crystal; space group; method; result
Ag2Ni3Mn3FePd(AsO4)2(PO4)4; C2; r2SCAN+U; theoretical band gap 1.3 eV
Pb12Bi2Se15; R-3m; r2SCAN+rVV10; net magnetic moment 0.0 μB/atom
Ta-Os-Al compound Ta2OsAl3; P63/mmc; GGA-PBEsol; theoretical band gap 0.0 eV
NaGa3SnP4 (sodium gallium tin phosphide); P3m1; r2SCAN+rVV10; formation energy -0.5 eV/atom
K8ZnTe2Se4; I-4; r²SCAN; theoretical Kane energy of the transition across the least direct gap 0.03 eV
Na2LiAgAu2Se3; C2/m; r2SCANh; theoretical band gap 2.7 eV
TiV2N3; R-3m; r²SCAN; "shear modulus 182 GPa; Young's modulus 461 GPa"
MnFeB4; Pmc21; r²SCAN; net magnetic moment 0.2 μB/atom
LaCoTeO6; P312; r²SCAN; bulk modulus 155 GPa
FeCoBe8AlSi; R3m; r²SCAN; "density 3.97 g/cm³; energy above competing phases 0 meV/atom; cohesive energy 4.25 eV/atom"
C6H8BN3; Cc; r2SCAN+D4; "shear modulus 8 GPa; Young's modulus 22 GPa"
LiSc2HfO2N2; R-3m; r2SCAN+rVV10; "least plasma energy over polarisations 0.52 eV; ratio of the second-greatest to the greatest of the three principal plasma energies 1; share of sunlight that a flat surface absorbs 52 %; transmittance of daylight through a film 10 nm thick 65 %; plasmonic quality −ε1/ε2 at 633 nm 0.16; reflectance at 633 nm 44 %"